Calculated properties

When Zr3Mo3GaSn (space group R3) (at 9 GPa) is calculated with GGA-PBEsol, the ΔV/V0 is -4.989 %. When Li2PbO2 (space group P212121) is calculated with GGA-PBEsol, the formation energy is -1.50 eV atom⁻¹.